DFT results

Bi2O2Te [I4/mmm], -0.8% biaxial strain in the (110) plane / DFT-PBEsol / softest optical mode frequency at q = 0 (negative if unstable) 54.09 cm⁻¹
Ga4AlAs5 [I-4] / DFT-HSE06 / calculated smallest direct gap 1.600 eV [expt.: Al0.2Ga0.8As (alloy, F-43m): band gap = 1.76 eV (film, low temperature, -400 mV bias, photocurrent onset)]
Ba3SiSe5 [I4/mcm] / MACE-MPA-0 (machine-learned potential) / formation energy -1.5 eV per atom
CInPt3 [Pm-3m, No. 221] / DFT-r2SCAN (remark: without LO-TO splitting) / highest phonon wavenumber at q = 0 (without LO–TO splitting) 341 cm⁻¹
Be2P3SbSi2 [C2, No. 5] / DFT-PBEsol (remark: without LO-TO splitting) / highest phonon wavenumber at q = 0 (without LO–TO splitting) 592 cm⁻¹
Cl5Cs2OTa [I4mm, No. 107] / DFT-HSE06 / calculated smallest direct gap 4.203 eV / hole effective mass (harmonic mean over directions) 2.196 m0
CsAgSnCl6 [P312] / DFT-HSE06 / unit-cell parameter a 6.943 Å / unit-cell edge length c 7.623 Å / crystal density 2.986 g/cm^3 / avg. NN distance rNN 2.607 Å
BeZnSn2As4 [I-4] / DFT-HSE06 / hole effective mass (harmonic mean over directions) 0.147 m0
TeZn, uniaxial [001] strain of -1.2% / DFT-PBEsol / ΔE vs. the undeformed cell 0.660 meV atom⁻¹ / σ (uniaxial, tension positive) -0.502 GPa
AsB2Nb4Sn [P-6m2, No. 187] / DFT-PBEsol / bulk modulus B0 182 GPa
PtNi3O6 [R3], +2% biaxial strain in the (0001) plane / MACE-MPA-0 (machine-learned potential) (remark: without LO-TO splitting) / highest phonon wavenumber at q = 0 (without LO–TO splitting) 546 cm⁻¹
CoNi4Pd3 [P4/mmm, No. 123] / MACE-MPA-0 (machine-learned potential) / V/N 13 A^3/atom
AlCuMo [I4mm, No. 107] / PET-OMAD-S (machine-learned potential) / V/N 14 A^3/atom
AsBiCaMg2 [P3m1, No. 156] / TASK / average electron effective mass 0.43 m0
Al3BSb4 [R3m, No. 160], external pressure of 1.5 GPa / SCAN / DOS within ~0.2 eV of EF 0.030 states/eV per atom
CuKMgS2 [P2/c, No. 13], external pressure of 1.5 GPa / HISS / V/N 23 A^3/atom